First-principles data

| crystal | space group | case | theory | remark | result |
|---|---|---|---|---|---|
| monoclinic Pb3CdSn2Te6 | Pm | neutral tin monovacancy (site 1 of 2), 24-atom cell | DFT (PBEsol) | - | density of states N(E) averaged over approximately EF ± 0.4 eV 0.324 states/eV per atom |
| triclinic Ba2SrIn | P1 | - | MS1 | - | density of states N(E) averaged over approximately EF ± 0.4 eV 1.236 states/eV per atom |
| La2NiGa10 | I4/mmm | neutral Ga vacancy (site 1 of 4), 26-atom cell | DFT-LDA | - | density of states N(E) averaged over approximately EF ± 0.4 eV 0.323 states/eV per atom |
| Mg9LaY2 | R-3m | Ba substituting for La, 1 in 4 | mBEEF | - | density of states N(E) averaged over approximately EF ± 0.4 eV 0.793 states/eV per atom |
| orthorhombic NiCu6Ru2 | Immm | - | r2SCAN meta-GGA | - | density of states N(E) averaged over approximately EF ± 0.4 eV 0.918 states/eV per atom; mixing energy relative to NiCu8 and NiRu8 in the I4/mmm structure 205.2 meV per atom |
| CsCl-type FeSi | - | indium at the iron position, 1 in 16 | DFT-LDA | - | density of states N(E) averaged over approximately EF ± 0.4 eV 0.675 states/eV per atom |
| cubic IrCu7 | Fm-3m | silver at the copper position (next to 10 Cu and 2 Ir), 1 in 28 | HSE06 hybrid DFT | - | density of states N(E) averaged over approximately EF ± 0.4 eV 0.318 states/eV per atom |
| orthorhombic Ta3W2N5 | Amm2 | - | HSE06 hybrid DFT | - | density of states N(E) averaged over approximately EF ± 0.4 eV 0.292 states/eV per atom |
| rhombohedral Ba2CaAu | R3m | - | BEEF-vdW | - | density of states N(E) averaged over approximately EF ± 0.4 eV 1.134 states/eV per atom |
| L10 NbIr | - | hafnium at the niobium position, 1 in 16 | r2SCAN+rVV10 | - | density of states N(E) averaged over approximately EF ± 0.4 eV 0.776 states/eV per atom |
| cubic BaFeO3 | Pm-3m | selenium at the oxygen position, 8.33% Se | BEEF-vdW | - | density of states N(E) averaged over approximately EF ± 0.4 eV 0.301 states/eV per atom; spin polarization near the Fermi level -14.10 %; total magnetization of the cell 15.95 μB; maximum local spin moment 3.205 μB |
| EuCu2Ga2 | P4/nmm | - | DFT (PBEsol) | - | density of states N(E) averaged over approximately EF ± 0.4 eV 1.687 states/eV per atom; spin polarization near the Fermi level 68.18 %; maximum local spin moment 6.695 μB |
| hexagonal Zr4ZnN3 | P6_3/mmc | neutral zinc monovacancy, 48-atom cell | DFT (PBEsol) | - | density of states N(E) averaged over approximately EF ± 0.4 eV 0.459 states/eV per atom |
| trigonal CaPdIn | P31m | platinum at the palladium position (next to 3 Ca and 6 In), 1 in 9 | r2SCAN meta-GGA | - | density of states N(E) averaged over approximately EF ± 0.4 eV 0.461 states/eV per atom |
| monoclinic Y4GeBi2Te | P2/m | neutral bismuth-on-tellurium antisite defect, 32-atom cell | HISS | - | density of states N(E) averaged over approximately EF ± 0.4 eV 0.140 states/eV per atom |
| Au7AgIn6Sn2 | Pmm2 | neutral Au vacancy (site 2 of 5), 32-atom cell | DFT (PBEsol) | - | density of states N(E) averaged over approximately EF ± 0.4 eV 0.336 states/eV per atom |
| orthorhombic Ti2CoPd | Cmmm | - | mBEEF | - | density of states N(E) averaged over approximately EF ± 0.4 eV 1.116 states/eV per atom |
| orthorhombic PdPtSi4 | Fdd2 | - | rev-vdW-DF2 | doubtful: the k-mesh, or the interpolation on it, may be too coarse | density of states N(E) averaged over approximately EF ± 0.4 eV 0.335 states/eV per atom |
| tetragonal Ca2Pt4GaSi3 | P-4m2 | neutral silicon monovacancy (4-fold site), 40-atom cell | r2SCAN+SOC | - | density of states N(E) averaged over approximately EF ± 0.4 eV 0.476 states/eV per atom |
| orthorhombic Ba3Ir4Ge16 | Fmmm | neutral germanium monovacancy (site 4 of 4), 46-atom cell | r2SCAN+D3(BJ) | - | density of states N(E) averaged over approximately EF ± 0.4 eV 0.414 states/eV per atom |
| orthorhombic RuAl6 | Cmcm | iron at the ruthenium position, 1 in 4 | HISS+SOC | - | density of states N(E) averaged over approximately EF ± 0.4 eV 0.216 states/eV per atom |
| hexagonal YRu6P4 | P-6m2 | neutral ruthenium monovacancy (11-fold site), 33-atom cell | MS0 | - | density of states N(E) averaged over approximately EF ± 0.4 eV 0.454 states/eV per atom |
| Mg14AlSn | Amm2 | neutral Ar interstitial, 32-atom cell | DFT (PBEsol) | - | density of states N(E) averaged over approximately EF ± 0.4 eV 0.388 states/eV per atom |
| tetragonal YNi4As2 | P4_2/mnm | - | DFT (PBEsol) | - | density of states N(E) averaged over approximately EF ± 0.4 eV 0.750 states/eV per atom |